Within r2SCAN, Se substituting for N (site 1 of 4) in In2AlN2As (Pm) (12.5% Se) is found to have a D(E) averaged from about 0.4 eV below to about 0.4 eV above EF of 0.109 states/eV per atom. The (001) surface of Cu (Fm-3m) (5.3 Å film) was studied in PBEsol, where its surface energy γ equals 1.79 J/m^2. In experiments on Cu (Fm-3m), the mean surface energy is 1.65 J/m² (solid-vapour). Within MS2, the (101) surface plane of NaGaSe2 (I4/mcm) (9.9 Å film) (remark: doubtful: it includes the strain energy of another functional's geometry) is found to have a surface energy γ of 0.48 J/m^2. Within MACE-MPA-0 (machine-learned potential), Cd3SSe2 (Cmc2_1) is found to have a ΔHf of -0.64 eV per atom. Ti2NbN3 (I4/mmm) was studied in PBE, where its average volume per atom equals 10.0 Å3/atom. Co3NiSi4 (R3) was studied in LDA, where its D(E) averaged from about 0.4 eV below to about 0.4 eV above EF equals 0.346 states/eV per atom. Within PBE, Li5Al4 (C2/m) is found to have a D(E) averaged from about 0.4 eV below to about 0.4 eV above EF of 0.160 states/eV per atom. Within PBEsol, the (110) surface plane of chalcopyrite copper indium telluride (8.7 Å film) is found to have a CBM depth below vacuum of 3.97 eV. Within PBEsol, a neutral Se vacancy in a sheet of PtSSe (36-atom cell, from the pure elements) is found to have an energy of formation of 1.82 eV. Within LDA, the (110) surface of NbCoPb (F-43m) (10.6 Å film) (remark: doubtful: the gap is so narrow that the bands may be crossed or inverted) is found to have a calculated band gap of 0.02 eV. A neutral fluorine interstitial (F_i) in perovskite potassium zinc fluoride (Pm-3m) (35-atom cell) was studied in r2SCAN+D3(BJ), where its total spin magnetic moment of the cell equals 1 Bohr magnetons and its maximum spin magnetic moment on a single atom equals 0.079 Bohr magnetons. Within r2SCAN+rVV10, a neutral tantalum interstitial (Ta_i) in Ta2O5 (tantalum pentoxide) (Cm) (42-atom cell) is found to have a calculated largest eigenvalue gap in the neighborhood of the Fermi level of 2.061 eV and a calculated energy of the lowest unoccupied state relative to the highest occupied state of 0.000 eV. When undoped Ta2O5 (orthorhombic) is measured, the band gap is 4.1 eV.